CuGaSTe [No. 9] was studied in r2SCAN meta-GGA, where its lowest energy change on exchanging the positions of two dissimilar atoms equals 0.94 eV.
Within r2SCAN meta-GGA, Cd5Te4Se [P3m1] is found to have a lowest energy change on exchanging the positions of two dissimilar atoms of 3.63 eV.
Within r2SCAN meta-GGA, Hf$_{4}$In$_{5}$Mn$_{2}$ [No. 55] (elements: metals) is found to have a lowest energy change on exchanging the positions of two dissimilar atoms of 0.53 eV.